We ran HSE06-D3(BJ) on the band of the antisymmetric Hf-Cl stretch of Cl bonded to Hf (one mode per cell) at the reacting site after the step N-H* + HfCl4 → N-HfCl3* + HCl on alpha-cristobalite SiO2 (101) surface carrying 4.9 × 10¹⁴ NH2/cm² (in-plane cell area of 1.6 nm²) (remark: one of several forms of this termination; the product may have lower forms) and found that its mean length of the stretching bonds is 2.408 Å. When the band of the Hf-N stretch of N bonded to two C and Hf (mixed with the rock of CH3 bonded to C; skeletal bend at N bonded to two C and Hf; 2 modes per cell) at the reacting site after the step Si-H* + Hf(NEtMe)4 → Si-Hf(NEtMe)3* + HNEtMe on hydrogen-terminated silicon (111) with one hydrogen atom on every surface atom (in-plane cell area of 1.2 nm²) is calculated with rev-vdW-DF2 (remark: the product may have lower forms), the mean length of the stretching bonds is 2.021 Å. When the band of the symmetric N-H stretch of hydrogen-bonded NH2 bonded to Si (one mode per cell) at the reacting site before the step N-MoF5* + NH3 → N-MoF4(NH2)* + HF (earlier: MoF6 binds at N-H and loses F as HF; one surface proton had also moved) on β-Si3N4(0001) with 6.0 NH2 and 6.0 NH per nm² (1.5 nm² cell) is calculated with PBEsol, the mean length of the stretching bonds is 1.025 Å. When the band of the Ge-H stretch of GeH bonded to three Ge (4 modes per cell) at the reacting site after the step Ge-H* + Hf(NEtMe)4 → Ge-Hf(NEtMe)3* + HNEtMe on H-terminated Ge(100)-(2×1) (one H per dimer atom) (in-plane cell area of 1.3 nm²) is calculated with rev-vdW-DF2 (remark: the product may have lower forms), the mean length of the stretching bonds is 1.561 Å. When the band of the symmetric Ru-N stretch of N bonded to two C and two Ru (mixed with the motion of the slab's own bonds; one mode per cell) at the reacting site before the step NMe2* + H* → HNMe2 (earlier: HNMe2 dissociates at a bond to H) on bare Ru(0001) (1.0 nm² cell) is calculated with rev-vdW-DF2, the mean length of the stretching bonds is 2.135 Å. We ran PBEsol on the band of the Al-F stretch of F bonded to Al (the higher in wavenumber of 2 such; one mode per cell) on a-Al2O3 surface at a coverage of 7.2 F atoms per nm² (in-plane cell area of 1.1 nm²) (remark: one small patch, and a learned potential made the glass) and found that its mean length of the stretching bonds is 1.641 Å. We ran rev-vdW-DF2 on the band of the antisymmetric N-C stretch of CH3 bonded to N (mixed with the skeletal bend at Hf bonded to five N; 2 modes per cell) at the reacting site after the step N-H* + Hf(NMe2)4 → N-Hf(NMe2)3* + HNMe2 on NH2/H-terminated AlN(10-10) (one NH2 on each surface Al, one H on each surface N) (in-plane cell area of 0.9 nm²) (remark: the product may have lower forms) and found that its mean length of the stretching bonds is 1.451 Å. When the band of the N-H stretch of hydrogen-bonded NH bonded to two Si (mixed with the O-H stretch of hydrogen-bonded OH bonded to Si; the higher in wavenumber of 2 such; one mode per cell) on a-Si2N2O surface model with a mixed termination of NH2 at 1.7/nm², OH at 3.4/nm² and NH at 3.4/nm² (in-plane cell area of 1.2 nm²) is calculated with PBEsol (remark: one small patch, and a learned potential made the glass), the mean length of the stretching bonds is 1.021 Å.